Computed values

amorphous Si3N4 with 4.3 NH2 and 4.3 NH per nm², reaction N-[C2H6ClSi]* + HfCl4 → N-HfCl3* + [C2H6ClSi]Cl at a full inhibitor layer of dichlorodimethylsilane (bound by SiMe2Cl2 + H* → SiC2H6Cl* + HCl; 2.6 per nm²), 1.16 nm² cell / r²SCAN+rVV10 (remark: one patch of a glass that a learned potential made; the slab has a lower form) / Bader net atomic charge of the reacting N at the saddle point: -2.13 e / Bader net atomic charge of the reacting Si at the saddle point: 2.82 e / Bader net atomic charge of the reacting Hf at the saddle point: 2.52 e / Bader net atomic charge of the reacting Cl at the saddle point: -0.71 e